DFT results

optB88-vdW//rev-vdW-DF2 gives CH$_3$CH$_2$NCH$_2$ surface species on a Ni$_2$Al$_3$(10$\bar{1}$1) slab with aluminum termination (remark: the same calculation in rev-vdW-DF2 missed its lab check) an adsorption energy (negative if bound) of -2.65 eV and a formation energy (against CH4(g), NH3(g) and H2(g)) of 0.96 eV.